{"compound": "half-Heusler yttrium palladium bismuthide", "system": "+3% uniaxial strain along [110], other dimensions held", "method": "PBE", "E(ε) − E(0) [meV atom⁻¹]": 7.965, "uniaxial stress (tension positive) [GPa]": 3.591}
{"compound": "InBAlN3", "space_group": "P21", "system": "-1.2% uniaxial strain along [010]", "method": "MACE-MPA-0 (machine-learned potential)", "E(ε) − E(0) [meV atom⁻¹]": 0.966, "uniaxial stress (tension positive) [GPa]": -2.562}
{"compound": "orthorhombic tridymite (silicon(IV) oxide)", "space_group": "C2221, no. 20", "system": "+2% uniaxial strain along [001]", "method": "MACE-MPA-0 (machine-learned potential)", "E(ε) − E(0) [meV atom⁻¹]": 1.317, "uniaxial stress (tension positive) [GPa]": 1.233}
{"compound": "monoclinic ordered MoS1.5Se0.5", "space_group": "P21/m, no. 11", "system": "-2.4% biaxial strain in the (001) plane", "method": "GFN1-xTB (tight binding)", "remark": "doubtful: it relaxed to a cell whose proportions differ from the given one's by over 8%", "E(ε) − E(0) [meV atom⁻¹]": 12.32, "average in-plane normal stress (+ tensile, − compressive) [GPa]": -4.618}
{"compound": "cubic barium zirconium oxide", "space_group": "Pm-3m, no. 221", "system": "+1.6% biaxial strain in the (110) plane, other dimensions held", "method": "PBE", "E(ε) − E(0) [meV atom⁻¹]": 7.867, "average in-plane normal stress (+ tensile, − compressive) [GPa]": 5.293}
{"compound": "WMoS4", "space_group": "P-6m2", "system": "+1.5% biaxial strain in the (0001) plane", "method": "PET-OMat-S+D3(BJ) (machine-learned potential)", "E(ε) − E(0) [meV atom⁻¹]": 6.469, "average in-plane normal stress (+ tensile, − compressive) [GPa]": 3.858}
{"compound": "trigonal ordered Mg0.25Zn0.75O", "space_group": "P3m1, no. 156", "system": "-2.4% biaxial strain in the (11-20) plane", "method": "MACE-MPA-0 (machine-learned potential)", "E(ε) − E(0) [meV atom⁻¹]": 7.456, "average in-plane normal stress (+ tensile, − compressive) [GPa]": -3.878}
{"compound": "tetragonal Au3Cu2Ag3", "space_group": "P-4m2, no. 115", "system": "+1.5% biaxial strain in the (001) plane", "method": "MACE-MPA-0 (machine-learned potential)", "E(ε) − E(0) [meV atom⁻¹]": 1.769, "average in-plane normal stress (+ tensile, − compressive) [GPa]": 1.068}
{"compound": "orthorhombic ordered Si0.5Sn0.5", "space_group": "Pmma, no. 51", "system": "-3.6% biaxial strain in the (100) plane", "method": "vdW-DF-C09", "E(ε) − E(0) [meV atom⁻¹]": 28.06, "average in-plane normal stress (+ tensile, − compressive) [GPa]": -4.560}
{"compound": "rhombohedral B4N3P", "space_group": "R-3m, no. 166", "system": "+3% shear strain between [1-100] and [11-20]", "method": "PBE+D3(BJ)", "E(ε) − E(0) [meV atom⁻¹]": 5.706, "shear stress τ [GPa]": 5.502}
{"compound": "monoclinic Ge2Si", "space_group": "C2/m, no. 12", "system": "+1% biaxial strain in the (001) plane", "method": "PBEsol", "E(ε) − E(0) [meV atom⁻¹]": 2.116, "average in-plane normal stress (+ tensile, − compressive) [GPa]": 1.544}
{"compound": "trigonal In2Ga2SSe3", "space_group": "P3m1, no. 156", "system": "+1.5% biaxial strain in the (0001) plane", "method": "PET-OMat-S+D3(BJ) (machine-learned potential)", "E(ε) − E(0) [meV atom⁻¹]": 3.335, "average in-plane normal stress (+ tensile, − compressive) [GPa]": 1.322}
{"compound": "LuTiO3Cl", "space_group": "C2/m", "system": "+1.6% biaxial strain in the (010) plane", "method": "PBE", "E(ε) − E(0) [meV atom⁻¹]": 3.232, "average in-plane normal stress (+ tensile, − compressive) [GPa]": 2.350}
{"compound": "Nb2CN", "space_group": "P4/mmm", "system": "+1% biaxial strain in the (001) plane", "method": "SCAN", "remark": "doubtful", "E(ε) − E(0) [meV atom⁻¹]": 4.597}
{"compound": "Sc2InN3", "space_group": "P-3m1", "system": "+1% uniaxial strain along [0001]", "method": "CHGNet 0.3.0+D3(BJ) (machine-learned potential)", "E(ε) − E(0) [meV atom⁻¹]": 0.516, "uniaxial stress (tension positive) [GPa]": 1.450}
{"compound": "monoclinic ordered TiGe0.5Si1.5", "space_group": "C2, no. 5", "system": "-3% biaxial strain in the (001) plane", "method": "PBEsol", "remark": "doubtful", "E(ε) − E(0) [meV atom⁻¹]": 30.58}
{"compound": "GeSe", "system": "sheet, +2% uniaxial strain in its plane, at right angles to a shortest lattice vector, other dimensions held", "method": "PBEsol", "E(ε) − E(0) [meV atom⁻¹]": 1.214, "uniaxial stress as force per unit width (positive for tension) [N/m]": 0.600}
{"compound": "chalcopyrite copper indium ditelluride", "system": "+0.75% biaxial strain in the (110) plane", "method": "PBE+D4", "E(ε) − E(0) [meV atom⁻¹]": 0.896, "average in-plane normal stress (+ tensile, − compressive) [GPa]": 0.611}
{"compound": "InAlO3", "space_group": "R3m", "system": "-1.5% biaxial strain in the (10-10) plane", "method": "PBEsol", "E(ε) − E(0) [meV atom⁻¹]": 4.709, "average in-plane normal stress (+ tensile, − compressive) [GPa]": -4.619}
{"compound": "tetragonal ordered Ga0.5Al0.5P", "space_group": "P-4m2, no. 115", "system": "+2.4% biaxial strain in the (110) plane, other dimensions held", "method": "PW91", "E(ε) − E(0) [meV atom⁻¹]": 12.98, "average in-plane normal stress (+ tensile, − compressive) [GPa]": 3.960}
{"compound": "PtNiAl2", "space_group": "P21", "system": "-0.8% biaxial strain in the (010) plane", "method": "SCAN", "E(ε) − E(0) [meV atom⁻¹]": 1.952, "average in-plane normal stress (+ tensile, − compressive) [GPa]": -3.001}
{"compound": "Ga2SeS", "system": "sheet, +4.5% biaxial strain in its plane", "method": "PBE+D3(BJ)", "E(ε) − E(0) [meV atom⁻¹]": 33.08, "mean in-plane stress (σ_xx + σ_yy)/2 (negative in compression) [N/m]": 3.613}
{"compound": "trigonal Al3AsSb2", "space_group": "P3m1, no. 156", "system": "+3% biaxial strain in the (11-20) plane, other dimensions held", "method": "PET-MAD-S 1.6+D3(BJ) (machine-learned potential)", "E(ε) − E(0) [meV atom⁻¹]": 19.75, "average in-plane normal stress (+ tensile, − compressive) [GPa]": 3.731}
{"compound": "rutile titanium(IV) oxide", "system": "-1.2% uniaxial strain along [001]", "method": "GFN1-xTB (tight binding)", "E(ε) − E(0) [meV atom⁻¹]": 1.100, "uniaxial stress (tension positive) [GPa]": -3.205}